Simulation summary

formula	space group	case	functional	result	experimental value
InAuSb2	R3m, No. 160	indium-site tin (SnIn), 1/7 substitution	PET-OMat-S (machine-learned potential)	energy of substitution -0.21 eV	-
(10-10)-oriented zinc monoxide surface	-	5.6 Å thin film	HSE06@PBE	electron affinity 4.37 eV	electron affinity 4.6 eV (single crystal, (10-10) face, sputtered and annealed, extrapolated to time zero after annealing, ARUPS)